Calculated properties

Q: What does HSE06 give for the In2AlAs3(10-10) surface in P63mc, #186 (d_slab = 7.3 Å)?
A: The ionization energy is 5.36 eV.

Q: What does PBEsol give for Li substituting for Ga (site 1 of 3) in Sc4Ga3Ge in Pmm2 (1 in 12)?
A: The substitution energy is 2.03 eV.

Task: estimate the HSE06 result for InGa5P5As in Cm.
Answer: calculated widest gap near the Fermi level 1.214 eV and calculated gap between filled and empty levels 1.214 eV

Q: What does HSE06 give for Sr2Mg2GaSn in P21/m, #11?
A: The calculated band gap is 0.00 eV.

Task: estimate the SCAN+rVV10 result for a neutral H interstitial in Sc8Ta in I4/mmm (27-atom cell).
Answer: density of states within about 0.4 eV of the Fermi level 1.374 states/eV per atom

Task: estimate the r2SCAN result for a neutral calcium vacancy defect (next to 7 Au, 4 Ca and 5 Si) in Ca4Au5Si3 in Cm, #8 (36-atom cell, chemical potentials of the pure elements).
Answer: formation energy 2.88 eV

Task: estimate the HSE06 result for YMn2B2 in I4/mmm, #139.
Answer: net magnetic moment 0.93 μB/atom

Task: estimate the MACE-MPA-0 (machine-learned potential) result for selenium on the bromine site in RbZn2BO3Br2 in R32, #155 (sublattice concentration 1/8).
Answer: substitution energy 2.38 eV

Q: What does r2SCAN+SOC give for Zr2TaGe2 in P4/mbm, #127?
A: The formation energy is -0.79 eV/atom.

Q: What does PBEsol give for calcium on the indium site in InTe-II (sublattice concentration 1/16)?
A: The substitution energy is -2.21 eV.

Q: What does LDA give for InGa3Se4Te2 in Cm, #8?
A: The calculated widest gap near the Fermi level is 0.325 eV and the calculated gap between filled and empty levels is 0.325 eV.

Q: What does HSE06 give for nickel on the copper site in SrCuGe in P4/nmm, #129 (sublattice concentration 1/8) (remark: doubtful: it includes the strain energy of another functional's geometry)?
A: The substitution energy is -0.05 eV.